Computed values

r2SCAN+rVV10 run on uranium(VI) oxide [Cmcm] finished: theoretical density = 6.02 g/cm3, cohesive energy per atom = 6.79 eV atom⁻¹; vs expt.: UO3 (orthorhombic): density = 7.29 g/cm³